Calculated properties

| Formula | Symmetry | experiment | Theory | Result |
|---|---|---|---|---|
| Au2EuSi2 | I4/mmm | - | GGA-PBE | density 10.24 g/cc; decomposition energy (negative if stable) -57 meV/atom; crystal binding energy relative to isolated atoms 4.00 eV/atom; density of states at the Fermi level 0.55 per eV per atom |
| LaCu2Ge2 | I4/mmm | - | r²SCAN | density 7.55 g/cc; decomposition energy (negative if stable) -58 meV/atom; crystal binding energy relative to isolated atoms 4.50 eV/atom; density of states at the Fermi level 0.29 per eV per atom |
| Mo2Ti2Hf | R-3m | - | GGA-PBE | density 8.91 g/cc; decomposition energy (negative if stable) 8 meV/atom; crystal binding energy relative to isolated atoms 6.01 eV/atom; density of states at the Fermi level 1.26 per eV per atom |
| VNbF6 | P21/c | - | r2SCAN+rVV10 | density 3.87 g/cc; crystal binding energy relative to isolated atoms 5.33 eV/atom |
| Pd3KSi | Pm-3m | - | GGA-PBE | density 6.22 g/cc; decomposition energy (negative if stable) 314 meV/atom; crystal binding energy relative to isolated atoms 3.48 eV/atom; density of states at the Fermi level 0.98 per eV per atom |
| TiCrLi4O6 | C2 | - | r²SCAN | density 3.62 g/cc; decomposition energy (negative if stable) 19 meV/atom; crystal binding energy relative to isolated atoms 5.18 eV/atom |
| LiCeMgHg | P4/nmm | - | r²SCAN | density 6.35 g/cc; decomposition energy (negative if stable) 20 meV/atom; crystal binding energy relative to isolated atoms 2.19 eV/atom; density of states at the Fermi level 0.48 per eV per atom |
| CrO(OH) | Pmn21 | CrO(OH) (bracewellite, Pnma): density 4.47 g/cm³ (single crystal) | GGA-PBE | density 4.45 g/cc; decomposition energy (negative if stable) 20 meV/atom; crystal binding energy relative to isolated atoms 4.77 eV/atom |
| pyrite-type platinum(IV) oxide | - | PtO2 (P-3m1): density 10.2 g/cm³ | r2SCAN+rVV10 | density 12.78 g/cc; decomposition energy (negative if stable) 38 meV/atom; crystal binding energy relative to isolated atoms 4.57 eV/atom |
| sodium tetrafluoroaurate | I4/mcm | density 5.88 g/cm³ (KBrF4 type, powder, X-ray density) | r²SCAN | density 5.98 g/cc; decomposition energy (negative if stable) -98 meV/atom; crystal binding energy relative to isolated atoms 3.25 eV/atom |
| ZrMnBr6 | R3 | - | r2SCAN+U+rVV10 | density 4.33 g/cc; decomposition energy (negative if stable) -6 meV/atom |
| Hg2IBr3 | Pmc21 | - | r2SCAN+rVV10 | density 6.32 g/cc; decomposition energy (negative if stable) 3 meV/atom; crystal binding energy relative to isolated atoms 1.72 eV/atom |
| Cs2PbI4 | Fd-3m | - | GGA-PBE | density 3.69 g/cc; decomposition energy (negative if stable) 76 meV/atom; crystal binding energy relative to isolated atoms 2.51 eV/atom |
| HfBeN2 | P3m1 | - | GGA-PBE | density 8.51 g/cc; decomposition energy (negative if stable) 138 meV/atom; crystal binding energy relative to isolated atoms 6.39 eV/atom |
| NaCuSiS3 | P21 | - | r2SCAN+rVV10 | density 2.91 g/cc; decomposition energy (negative if stable) 45 meV/atom; crystal binding energy relative to isolated atoms 4.05 eV/atom |
| Cu3KTe3 | Cmcm | - | r2SCAN+rVV10 | density 5.43 g/cc; decomposition energy (negative if stable) 33 meV/atom; crystal binding energy relative to isolated atoms 3.31 eV/atom; density of states at the Fermi level 0.35 per eV per atom |